| Crystal | Symmetry | Functional | Remark | Result |
|---|---|---|---|---|
| ZrTe4 | No. 124 | Boltzmann equation in r²SCAN+rVV10 | without scattering by electrons; metallic, and in good metals electrons carry most of the heat; the lattice part leaves out scattering by electrons, so may be too high | charge-carrier thermal conductivity LσT at 300 K calculated with r²SCAN 8.10 W/mK; ratio of maximum to minimum directional lattice thermal conductivity at 300 K from the Boltzmann transport equation with the r2SCAN functional 1.62; lowest principal lattice thermal conductivity at 300 K from the phonon Boltzmann equation with r2SCAN force constants 3.82 W/mK; average lattice thermal conductivity at 300 K (r2SCAN+rVV10) 4.6 W/mK |
| TiMoN2 | No. 59 | r²SCAN | without scattering by electrons; metallic, and in good metals electrons carry most of the heat; the lattice part leaves out scattering by electrons, so may be too high | carrier thermal conductivity at 300 K according to the Wiedemann–Franz law 28.00 W/mK; a-axis lattice thermal conductivity at 300 K (r2SCAN, phonon BTE) 65.85 W/mK; lattice contribution to the thermal conductivity along b at 300 K (Boltzmann transport, r2SCAN meta-GGA) 54.18 W/mK; lattice contribution to the c-axis thermal conductivity at 300 K from Boltzmann transport theory at the r2SCAN level 42.64 W/mK; direction-averaged phonon thermal conductivity of the isotopically pure crystal at 300 K from the Boltzmann transport equation with r2SCAN 65.72 W/mK; r2SCAN-BTE phonon thermal conductivity at 300 K, maximised over all directions 65.85 W/mK |
| Ba3Nb4O12 | Im-3m | Boltzmann equation in r²SCAN | without scattering by electrons; metallic, and in good metals electrons carry most of the heat; the lattice part leaves out scattering by electrons, so may be too high | charge-carrier thermal conductivity LσT at 300 K calculated with r²SCAN 39.00 W/mK; ratio of maximum to minimum directional lattice thermal conductivity at 300 K from the Boltzmann transport equation with the r2SCAN functional 1.00; minimum over directions of the r2SCAN lattice thermal conductivity (LTC) at 300 K 9.35 W/mK; Tr(κL)/3 at 300 K from DFT (r2SCAN) and the Boltzmann transport equation 9.35 W/mK |
| HfTe4 | No. 124 | Boltzmann equation in r²SCAN | without scattering by electrons; metallic, and in good metals electrons carry most of the heat; the lattice part leaves out scattering by electrons, so may be too high | charge-carrier thermal conductivity LσT at 300 K calculated with r²SCAN 9.30 W/mK; κL,max/κL,min (r2SCAN, 300 K) 1.63; minimum over directions of the r2SCAN lattice thermal conductivity (LTC) at 300 K 2.46 W/mK; Tr(κL)/3 at 300 K from DFT (r2SCAN) and the Boltzmann transport equation 2.97 W/mK |
| fluorite-type PtGa2 | - | r²SCAN | without scattering by electrons; metallic, and in good metals electrons carry most of the heat; the lattice part leaves out scattering by electrons, so may be too high | carrier thermal conductivity at 300 K according to the Wiedemann–Franz law 67.00 W/mK; a-axis lattice thermal conductivity at 300 K (r2SCAN, phonon BTE) 4.60 W/mK; lattice contribution to the thermal conductivity along b at 300 K (Boltzmann transport, r2SCAN meta-GGA) 4.60 W/mK; lattice contribution to the c-axis thermal conductivity at 300 K from Boltzmann transport theory at the r2SCAN level 4.60 W/mK; direction-averaged phonon thermal conductivity of the isotopically pure crystal at 300 K from the Boltzmann transport equation with r2SCAN 4.63 W/mK; r2SCAN-BTE phonon thermal conductivity at 300 K, maximised over all directions 4.60 W/mK |
| Sc2SiTe | R-3m | Boltzmann equation in r²SCAN | without scattering by electrons; metallic, and in good metals electrons carry most of the heat; the lattice part leaves out scattering by electrons, so may be too high | charge-carrier thermal conductivity LσT at 300 K calculated with r²SCAN 34.00 W/mK; ratio of maximum to minimum directional lattice thermal conductivity at 300 K from the Boltzmann transport equation with the r2SCAN functional 1.03; lowest principal lattice thermal conductivity at 300 K from the phonon Boltzmann equation with r2SCAN force constants 8.75 W/mK; mean phonon thermal conductivity at 300 K calculated with the r2SCAN functional 8.94 W/mK |
| CuGeAsTe | R3m | Boltzmann equation in r²SCAN | without scattering by electrons; metallic, and in good metals electrons carry most of the heat; the lattice part leaves out scattering by electrons, so may be too high | charge-carrier thermal conductivity LσT at 300 K calculated with r²SCAN 15.00 W/mK; ratio of maximum to minimum directional lattice thermal conductivity at 300 K from the Boltzmann transport equation with the r2SCAN functional 1.06; lowest principal lattice thermal conductivity at 300 K from the phonon Boltzmann equation with r2SCAN force constants 12.32 W/mK; Tr(κL)/3 at 300 K from DFT (r2SCAN) and the Boltzmann transport equation 12.77 W/mK |
| Mg2InN | No. 194 | HSE | without scattering by electrons; metallic, and in good metals electrons carry most of the heat; the lattice part leaves out scattering by electrons, so may be too high | charge-carrier thermal conductivity LσT at 300 K calculated with r²SCAN 18.00 W/mK; κph(300 K) along a from HSE06 Boltzmann transport calculations 9.74 W/mK; lattice thermal conductivity along the b axis at 300 K from the Boltzmann transport equation with HSE06 9.74 W/mK; phonon thermal conductivity along c at 300 K from Boltzmann transport calculations with the HSE06 hybrid functional 2.00 W/mK; average isotopically pure lattice thermal conductivity at 300 K (BTE, HSE06) 7.51 W/mK; κL along the highest-κL direction (BTE, HSE06, 300 K) 9.74 W/mK |
| Cu3GaS4 | No. 121 | Boltzmann equation in r²SCAN | without scattering by electrons; metallic, and in good metals electrons carry most of the heat; the lattice part leaves out scattering by electrons, so may be too high | charge-carrier thermal conductivity LσT at 300 K calculated with r²SCAN 26.00 W/mK; ratio of maximum to minimum directional lattice thermal conductivity at 300 K from the Boltzmann transport equation with the r2SCAN functional 1.07; lowest principal lattice thermal conductivity at 300 K from the phonon Boltzmann equation with r2SCAN force constants 21.03 W/mK; Tr(κL)/3 at 300 K from DFT (r2SCAN) and the Boltzmann transport equation 21.50 W/mK |
| Sc2GeSe | No. 166 | r²SCAN | without scattering by electrons; metallic, and in good metals electrons carry most of the heat; the lattice part leaves out scattering by electrons, so may be too high | carrier thermal conductivity at 300 K according to the Wiedemann–Franz law 29.00 W/mK; a-axis lattice thermal conductivity at 300 K (r2SCAN, phonon BTE) 14.99 W/mK; lattice contribution to the thermal conductivity along b at 300 K (Boltzmann transport, r2SCAN meta-GGA) 14.99 W/mK; lattice contribution to the c-axis thermal conductivity at 300 K from Boltzmann transport theory at the r2SCAN level 13.90 W/mK; direction-averaged phonon thermal conductivity of the isotopically pure crystal at 300 K from the Boltzmann transport equation with r2SCAN 16.13 W/mK; r2SCAN-BTE phonon thermal conductivity at 300 K, maximised over all directions 14.99 W/mK |
| Nb3N2 | No. 167 | Boltzmann equation in the hybrid HSE06 | without scattering by electrons; metallic, and in good metals electrons carry most of the heat; the lattice part leaves out scattering by electrons, so may be too high | charge-carrier thermal conductivity LσT at 300 K calculated with r²SCAN 16.00 W/mK; κL anisotropy (max/min) at 300 K from the HSE06 phonon BTE 1.03; HSE06 Boltzmann-transport lattice thermal conductivity κl along the poorest-conducting direction at 300 K 65.01 W/mK; κl,avg (HSE06, T = 300 K) 66.2 W/mK |
| SrHfP2 | No. 166 | Boltzmann equation in r²SCAN | without scattering by electrons; metallic, and in good metals electrons carry most of the heat; the lattice part leaves out scattering by electrons, so may be too high | κe at 300 K (Wiedemann–Franz, PBEsol) 23.00 W/mK; ratio of maximum to minimum directional lattice thermal conductivity at 300 K from the Boltzmann transport equation with the r2SCAN functional 1.41; lowest principal lattice thermal conductivity at 300 K from the phonon Boltzmann equation with r2SCAN force constants 6.01 W/mK; Tr(κL)/3 at 300 K from DFT (r2SCAN) and the Boltzmann transport equation 7.64 W/mK; direction-averaged κL (r2SCAN, 300 K, 20 nm grains) 3.18 W/mK |
| Hf2GaN | No. 194 | Boltzmann equation in r²SCAN+rVV10 | without scattering by electrons; metallic, and in good metals electrons carry most of the heat; the lattice part leaves out scattering by electrons, so may be too high | charge-carrier thermal conductivity LσT at 300 K calculated with r²SCAN 33.00 W/mK; ratio of maximum to minimum directional lattice thermal conductivity at 300 K from the Boltzmann transport equation with the r2SCAN functional 1.42; lowest principal lattice thermal conductivity at 300 K from the phonon Boltzmann equation with r2SCAN force constants 10.22 W/mK; average lattice thermal conductivity at 300 K (r2SCAN+rVV10) 13.1 W/mK |
| Pd5AgTe | No. 123 | HSE | without scattering by electrons; metallic, and in good metals electrons carry most of the heat; the lattice part leaves out scattering by electrons, so may be too high | charge-carrier thermal conductivity LσT at 300 K calculated with r²SCAN 77.00 W/mK; κph(300 K) along a from HSE06 Boltzmann transport calculations 2.44 W/mK; lattice thermal conductivity along the b axis at 300 K from the Boltzmann transport equation with HSE06 2.44 W/mK; phonon thermal conductivity along c at 300 K from Boltzmann transport calculations with the HSE06 hybrid functional 2.84 W/mK; average isotopically pure lattice thermal conductivity at 300 K (BTE, HSE06) 2.59 W/mK; κL along the highest-κL direction (BTE, HSE06, 300 K) 2.84 W/mK |
| In2Te | No. 164 | r²SCAN | metallic, and in good metals electrons carry most of the heat | carrier thermal conductivity at 300 K according to the Wiedemann–Franz law 22.00 W/mK; Debye-averaged speed of sound 1.68 km/s; max. P-wave velocity VP over all directions 3.48 km/s; speed of the slowest acoustic mode in its slowest direction 1.09 km/s; polycrystalline acoustic impedance 17.5 MRayl; minimum lattice thermal conductivity at 300 K (Cahill model) 0.33 W/mK |
| GeAsTe3 | No. 11 | Boltzmann equation in r²SCAN+rVV10 | without scattering by electrons; metallic, and in good metals electrons carry most of the heat; the lattice part leaves out scattering by electrons, so may be too high | charge-carrier thermal conductivity LσT at 300 K calculated with r²SCAN 5.20 W/mK; ratio of maximum to minimum directional lattice thermal conductivity at 300 K from the Boltzmann transport equation with the r2SCAN functional 2.95; lowest principal lattice thermal conductivity at 300 K from the phonon Boltzmann equation with r2SCAN force constants 0.37 W/mK; Tr(κL)/3 at 300 K from DFT (r2SCAN) and the Boltzmann transport equation 0.77 W/mK |